Computed values

Within optB88-vdW//rev-vdW-DF2, the elementary step HCOOH* → COOH* + H* on Ru(0001) precovered with 1.9 cyclopentadienyl groups per nm² (periodic surface cell of 1.59 square nanometres) (remark: the same calculation in rev-vdW-DF2 missed its lab check on clean surfaces' barriers) is found to have a forward barrier Ea,fwd, referenced to the adsorbed reactant of 0.30 eV and a reverse activation barrier from the separately adsorbed products of 1.11 eV. Al-site Pd in wurtzite aluminum nitride (space group #186) (charge q = +1, electron spin 1, symmetry ≈ C_3v) was studied in DFT-HSE06, where its total spin population on the Al atoms equals 0.07 electrons, its total spin population on the N atoms equals 1.14 electrons and its total spin population on the Pd atoms equals 0.79 electrons. A pair made of the H interstitial and an As-on-Ga antisite in zinc blende gallium arsenide (total magnetic moment 0 μB for q = +1 and 1 μB for q = 0, metastable configuration at q = +1) was studied in DFT-r2SCAN (remark: one charge is never the lowest (negative U); such barriers missed their lab check, and real ones can be far lower), where its classical electron capture barrier at charge +1 from the configuration coordinate diagram equals 0.41 eV, its nonradiative electron capture barrier in the Marcus approximation, charge state +1 before capture equals 0.46 eV, its classical barrier for hole capture at charge state 0 (configuration-coordinate diagram) equals 0.25 eV and its Marcus-theory energy barrier to hole capture, initial charge 0 equals 0.20 eV. Within HISS, interstitial H near the β-Ga2O3(-201)/a-Al2O3 interface (within amorphous Al2O3, 4.7 Å off interface 1, attached to 1 O in charge state q = +1, to 2 Al in charge state q = -1) (remark: one site in one model; its depth differs with its charge; the same calculation in HSE06 missed its lab check) is found to have an effective correlation energy U for defect charge q = 0 of -3.46 eV.